compound & symmetry & theory & elastic constant C44 [GPa] & Poisson's ratio (Hill average) & longitudinal speed of sound in a polycrystal [km/s] & transverse speed of sound in a polycrystal [km/s] & elastic Debye temperature [K] \\
\hline
rhombohedral Ta$_{2}$Nb$_{2}$C$_{3}$ & R3m & PET-MAD-S 1.6 (machine-learned potential) & 104.2 & 0.280 & 6.065 & 3.351 & 479.8 \\